DFT results

Q: What does optPBE-vdW give for Cu₂MgCaP₂ [P-3m1]?
A: The V/N is 17 A^3/atom.

Q: What does PET-OMat-S (machine-learned potential) give for SnAgGe₂Te₄ [P2/m] (+0.75% uniaxial strain along [010])?
A: The V/N is 28 A^3/atom.

Task: estimate the PBEsol result for SrSn2Se3 [Immm].
Answer: V/N 28 A^3/atom

Q: What does r2SCAN give for Ti2MnRh2NiGa2 [P-4m2]?
A: The V/N is 13 A^3/atom.